formula & system & functional & remark & d(O_ads–Ru_surf), shortest [angstrom] & longest C-N bond length in the adsorbate [angstrom] & r(C–C) within the adsorbate [angstrom] & longest Ru-N bond length in the adsorbate [angstrom] & longest Ru-C bond length in the adsorbate [angstrom] & longest C-O bond length in the adsorbate [angstrom] \\
\hline
Ru(Me-amd)2(CO)2 adsorbed on Al/Ru-terminated RuAl(110) & Me-amd: N,N'-dimethylacetamidinate & rev-vdW-DF2 & some starts fell apart, so it may be short-lived & 2.24 & 1.48 & 1.51 & 2.22 & 2.13 & 1.25 \\